Calculated properties

* rhombohedral LaAlO3 (R-3c), vanadium (V, which isn't a vacancy) on Al's site: r²SCAN V local moment for q = -1 (PAW sphere) 2.40 Bohr magnetons